First-principles data

Q: What does WC give for a neutral N self-interstitial (Nᵢ) in cubic ScN [Fm-3m, No. 225] (32 atoms per supercell) (remark: doubtful)?
A: The mean density of states in a window of roughly ±0.4 eV centred on E_F is 0.141 states/eV per atom.